Computed values

orthorhombic GaBP$_{2}$ (#46) / PET-MAD-S 1.6 (machine-learned potential) / Hill shear modulus: 81.13 GPa / Young's modulus (Voigt–Reuss–Hill average): 196.6 GPa
trigonal ordered PbZnS$_{1.5}$Se$_{0.5}$ (#156) / GLLB-SC / CBM effective mass: 0.79 mₑ
tetragonal ZrTaCSi (#123) / PBE / calculated density: 8.570 g/cm³ / mean nearest-neighbour distance: 2.469 angstrom / cell length a: 3.492 angstrom / c lattice constant: 4.961 angstrom / mean bond length between the Zr site and its 6 nearest neighbours: 2.473 angstrom
monoclinic Sc$_{8}$P$_{3}$I$_{3}$ (#12) / PBE (remark: without LO-TO splitting) / top zone-centre optical mode: 317 cm-1